Simulation summary

| Compound | Space group | System | Functional | Remark | Result |
|---|---|---|---|---|---|
| HCl-mediated Ga–N bond scission in the GaN model cluster GaCl2(H2O)-NH2 in water | - | reactants plus 3 explicit H2O, preformed etchant complex conc. 1 M, incoming group attaches to the metal first | r2SCAN-D4/SMD//B3LYP-D4 | this method missed its lab check; the change with temperature is unreliable; the metal has fewer neighbors than in many solids, so may react far more easily than its film; the metal may hold too few waters; ωB97M-V's barriers on metals are below measured ones | log10 k (Eyring, per bond, k in s⁻¹, 80 °C, 1 M preassociated etchant) 6.0 |
| O vacancy close to the SiO2/GaN interface for the two polar orientations of GaN | - | 1.8 Å into the amorphous SiO2 from interface 2, the N face, (000-1), of GaN against SiO2, at a site bonded to 1 Ga + 1 Si | HSE | one site in one model | net spin polarization N↑ − N↓ in charge state 0 0.00 μ_B; minimum cross-vacancy Si-Ga distance, q = 0 2.48 Å |
| isolated slab with 5 metal-atom layers built from bulk P21/c Hf0.5Zr0.5O2 in the (-111) orientation | - | layered Hf/Zr ordering, 5 adsorbed H2O per face, 44 Å² surface cell | r2SCAN+rVV10 | not checked against measurements | relative energy ΔE taking the bulk m-phase (P21/c) and isolated H2O at 0 K as zero -190.5 meV per cation |
| Ge–O bond cleavage in Ge(OH)3-OSiH3 (a cluster model of SiGe oxide) by NH3 in aqueous solution | - | 3 additional explicit water molecules, 1 M etchant, associative mechanism | ωB97M-V/C-PCM//B3LYP-D4 | this method missed its lab check; the change with temperature is unreliable | base-10 logarithm of the per-bond Eyring rate in s⁻¹ at 80 °C and an etchant concentration of 1 mol L⁻¹ 1.4 |
| Co-doped Σ27(115)[1-10] STGB in fcc Cu | - | substitutional at a Cu site 1.0 Å from the GB plane, one solute per 1.00 nm² | r²SCAN | this method missed its lab check | segregation energy relative to a substitutional site in bulk Cu (negative = favorable segregation) 0.07 eV |
| an adatom of W on free-standing monolayer 2H-MoTe2 | - | - | rev-vdW-DF2 | - | q at EF = E_VBM + Eg/2 0.00 e |
| C54 TiSi2(001) / about 10 Å of melt-quenched TaN / C54 TiSi2(001) junction | - | the lowest in energy of 3 small samples, listed from the bottom up, close-packed rows parallel, with a the shortest axis and c the longest | r2SCAN + Landauer transport | this method missed its lab check on sharp joins of pure metals; a learned potential made the glass | Sharvin-corrected specific resistance 6.38 fΩ m²; mean electron reflection probability 77.5 %; area-normalised Landauer conductance, G/A 0.1215 ×10¹⁵ S/m² |
| reaction Ti(N(CH3)2)2Cl2* + Al(N(CH3)2)2* → Al(N(CH3)2)2Cl* + Ti(N(CH3)2)2Cl* on Al-terminated γ-TiAl(110) | - | - | harmonic transition-state theory on optB88-vdW//rev-vdW-DF2 | the same calculation in rev-vdW-DF2 missed its lab check on barriers; close to its periodic image, so may depend on the cell's size | log10 of the site-normalized backward rate constant in s⁻¹ at unit coverages, 300 °C 7.0 |
| single Mo adatom on monolayer WS2 | - | - | r2SCAN+rVV10 | this method missed its lab check on metal adatoms; functionals disagree on its spin | atomic adsorption energy with respect to the isolated atom (negative means binding) -0.809 eV |
| loss of the last ligand from Al(N(CH3)2)* to form Al* and N(CH3)2* on Mo(111) | - | - | r2SCAN+rVV10//rev-vdW-DF2 | this method puts whole depositions too far uphill | energy of reaction with all species adsorbed separately -0.16 eV |
| gaseous NiS⁻ | - | doublet, anion of: nickel monosulfide | ωB97X-D3(BJ) | a ground state's spin is unsure | Ni–S distance 2.047 Å |
| amorphous InGaZnO_x (In/Ga/Zn molar ratio 3/1/1) | - | In atom (with a share of the trapped electrons; neighbours O at 2.06, 2.27, 2.27 and 2.65 Å; nearest metal Ga at 2.91 Å; 3.59 Å from the defect) at interstitial H (charge -1; as a hydroxyl; nearest metals Ga at 2.4 Å, Zn at 2.7 Å, Ga at 2.8 Å, Zn at 2.8 Å and Zn at 3.0 Å) | HSE06 on r2SCAN geometries | such values missed their lab check, which had only other elements; a learned potential made the glass; it may ionize in a larger cell; metals trap two of the electrons, and in HSE06 such forms are almost never as stable as charge +1; includes a lasting rearrangement of the glass | indium-115 quadrupolar coupling C_Q -422 MHz; ηQ 0.26 |
| SiC | P63mc | 4H polytype, in biaxial tension in (11-20), equal strains in the plane, free along its normal | GGA-PBEsol | not checked against measurements | theoretical strength σth under biaxial loading (first maximum of true stress vs. strain) 45.3 GPa; biaxial engineering strain ε_peak corresponding to the peak stress 16 % |
| an O vacancy in amorphous InGaZnO4 (cooled at 270 K/ps) | - | 168-atom sample no. 1 | HSE06 (relaxed in HSE06) | a learned potential made the glass; not checked against measurements; the highest saddle's energy is only estimated; corrected for the glass's own relaxation | long-range diffusion barrier relative to the most stable site, q = +2 1.65 eV |
| amorphous Si3N4 film surface with NH2 and NH site densities of 4.3 and 4.3 nm⁻², respectively | - | butylsilane adsorbed, 1.16 nm² supercell | transition-state theory on optB88-vdW//r2SCAN+rVV10 | not checked against measurements; one patch of a glass that a learned potential made; the slab has a lower form | molecular desorption activation energy from the local Arrhenius slope at 250 °C 0.70 eV; log10 of the rate constant for non-dissociative desorption in s⁻¹ at 150 °C 9.0; log10 of the rate constant for non-dissociative desorption in s⁻¹ at 250 °C 10.6; log10 of the rate constant for non-dissociative desorption in s⁻¹ at 350 °C 11.7; log10 of the rate constant for non-dissociative desorption in s⁻¹ at 450 °C 12.5 |
| diamond cubic Si | Fd-3m | Au on Si's site next to interstitial F, net spin 2 μB at charge 0 and 1 μB at charge -1 | DD-r2SCAN | it has rearranged away from the named sites; the spin is unsure; one vibration describes it poorly; such barriers missed their lab check, and real ones can be far lower | Eb,n (classical, CC diagram, q = 0 before capture) 0.07 eV; ΔEb for e⁻ capture (Marcus), initial charge state 0 0.01 eV; Marcus barrier for valence-band hole capture by the -1 charge state 0.54 eV |